Computed values

MgTe2O5 [Pbcn, orthorhombic] by DFT-r2SCAN → static dielectric constant 15; vs measured: static permittivity 10.5 (ceramic, at 5.3 GHz)
NaGd2Te3 [C2/m, monoclinic] by DFT-r2SCAN → formation energy -1.6 eV per atom
Ni2BiS [P4/nmm, tetragonal] by r2SCAN, from the optical spectrum → plasma energy of the free electrons 4.11 eV
YGe3(111) slab [Cmcm, orthorhombic] by DFT-PBEsol → surface energy 1.1 J/m²
SrBiO3 [P21/c] by derived from AMSET without the carriers' screening of phonons (r2SCAN's bands fitted to HSE06's, with spin-orbit coupling), and from the phonons' Boltzmann equation (r2SCAN) → peak figure of merit with holes at 600 K for the lattice scaled from 300 K 0.384
LaYTe3 [Cmcm] by r2SCAN+rVV10 → volume 34 Å³ per atom
Ga2SbAs [I-42d], (116) surface by r2SCAN+rVV10 → surface energy 0.9 J/m²
TiSe5 [Cmcm, orthorhombic] by r2SCAN, with independent particles → film's extinction coefficient k at 365 nm 1.91, film's refractive index n at 365 nm 3.08